First-principles data

formula  space group  functional  remark  result
MgSiI4  P2/c  r2SCAN+rVV10  -  volume 34.3 Å3/atom
Pt3Ge/Os/Ir(111) at −2% strain, 150 °C  -  VASP (RPBE)  -  εd − EF -2.79 eV; lowest exchange energy Eex with the second layer 0.99 eV; ΔE_ads(CO) -0.820 eV; metal–CO stretching frequency for on-top CO 464 cm-1
NaCl-type YBi(100) surface  -  r2SCAN+rVV10  -  work function φ 4.00 eV
CaScAu2  Fm-3m  r2SCAN+rVV10  -  ρ 9.59 g/cm^3; energy relative to competing phases 83 meV per atom; cohesive energy Ec 4.26 eV atom⁻¹; total DOS at the Fermi energy 0.65 per eV per atom
GaN: GaN with 1 C, 1 Si and 2 H added, and 1 Ga removed, in charge state +2, structure 43aeef  -  Ours   (PBEsol)  -  energy change from the start -4.09 eV
Hf2O  P-3m1  r2SCAN  -  magnetic moment per atom 0.00 Bohr magnetons per atom
CsLiWO4  C2221  r2SCAN  -  volume 21.0 Å3/atom
+0.6% strained GaAs with Ge doping of 3 × 10¹⁶ cm⁻³  -  VASP (r2SCAN)  the next with an even envelope  level spacing ΔE (ground to next level) 19.1 meV
CaF2-type AuIn2(110) surface  -  PBE  -  work function φ 4.17 eV
PbSnF8  Cmmm  r2SCAN+rVV10  -  ρ 5.93 g/cm^3; cohesive energy Ec 3.74 eV atom⁻¹
ThNi3Al2  Cmmm  r2SCAN+rVV10  -  magnetic moment per atom 0.00 Bohr magnetons per atom
F at a three-coordinated site adjacent to Ti in HfO2 (Δμ(O) = −4.5 eV)  -  VASP (PBEsol, Makov-Payne)  -  adiabatic detrapping energy of the first captured electron 1.13 eV; relaxation energy E_rel of the first electron 0.801 eV; binding energy 0.0506 eV